Computed values

When AgAuSn (I4/mmm) (+3% uniaxial strain along [110], other dimensions held) is calculated with PBEsol (remark: doubtful), the strain energy per atom is 8.027 meV/atom. When GaAlN2 (R3m) (+3% biaxial strain in the (11-20) plane) is calculated with PBEsol, the strain energy per atom is 25.29 meV/atom and the direction-averaged in-plane stress σip (positive for tension) is 11.93 GPa. We ran PBE+D3(BJ) on an atomically thin sheet of Sn₃MgO₄ (isotropic in-plane strain of +0.75%) and found that its strain energy per atom is 0.861 meV/atom and its average in-plane stress σ2D (+ tensile, − compressive) is 0.597 N/m. When Ag₂Na₂Cl₃Br (Pmm2) (+1.6% biaxial strain parallel to (001)) is calculated with PBE, the strain energy per atom is 1.397 meV/atom and the direction-averaged in-plane stress σip (positive for tension) is 0.685 GPa. We ran MACE-MPA-0 (machine-learned potential) on tetragonal barium titanium oxide (+1% biaxial strain parallel to (100)) and found that its strain energy per atom is 1.379 meV/atom and its direction-averaged in-plane stress σip (positive for tension) is 1.587 GPa. We ran PET-OMat-S (machine-learned potential) on MnP-type nickel monosilicide ([010], [100] shear strain component = +1.5%) (remark: doubtful: it relaxed to a cell whose proportions differ from the given one's by over 8%) and found that its strain energy per atom is 1.005 meV/atom and its shear stress σs is 1.757 GPa. When ordered Sn₀.₅Si₀.₅Se₂ (C2) ((010)-plane biaxial strain: -4.5%, cell clamped out of plane) is calculated with PBE, the strain energy per atom is 14.82 meV/atom and the direction-averaged in-plane stress σip (positive for tension) is -1.722 GPa. When trigonal elemental selenium (P3₂21) ((0001)-plane biaxial strain: +1.6%, cell clamped out of plane) is calculated with PBE+D3(BJ), the strain energy per atom is 1.447 meV/atom and the direction-averaged in-plane stress σip (positive for tension) is 0.654 GPa. We ran PBE on Ba2TiSnO6 (Pmm2) (+0.75% biaxial strain in the (001) plane) and found that its strain energy per atom is 1.336 meV/atom and its direction-averaged in-plane stress σip (positive for tension) is 2.019 GPa. When AuTeI (P21/c) (+3% biaxial strain in the (010) plane, other dimensions held) is calculated with PBE+D3(BJ), the strain energy per atom is 8.055 meV/atom and the direction-averaged in-plane stress σip (positive for tension) is 1.279 GPa. When MgSnSiO₅ (Amm2) (under uniaxial strain of +0.8% in the [001] direction) is calculated with r2SCAN, the strain energy per atom is 0.477 meV/atom and the uniaxial stress (tension positive) is 1.715 GPa. When an atomically thin sheet of H₂ZnO₂ (isotropic in-plane strain of +1%) is calculated with PBE+D3, the strain energy per atom is 0.964 meV/atom and the average in-plane stress σ2D (+ tensile, − compressive) is 0.899 N/m. We ran PET-OMat-S (machine-learned potential) on TiCo₂PtSi₄ (Pm) (under uniaxial strain of -3% in the [100] direction) and found that its strain energy per atom is 4.002 meV/atom and its uniaxial stress (tension positive) is -2.968 GPa. When pyrochlore lutetium dititanate (Fd3̄m) (-1% biaxial strain parallel to (001)) is calculated with MACE-MPA-0 (machine-learned potential), the strain energy per atom is 2.908 meV/atom and the direction-averaged in-plane stress σip (positive for tension) is -4.106 GPa. When HfTiV₂O₈ (Cmm2) (-1% biaxial strain parallel to (010)) is calculated with PET-OMat-S (machine-learned potential), the strain energy per atom is 3.980 meV/atom and the direction-averaged in-plane stress σip (positive for tension) is -5.882 GPa. When Ru4GeSi3 (R3) (+3% biaxial strain in the (0001) plane) is calculated with PET-OMAD-S+D3(BJ) (machine-learned potential), the strain energy per atom is 27.78 meV/atom and the direction-averaged in-plane stress σip (positive for tension) is 11.21 GPa.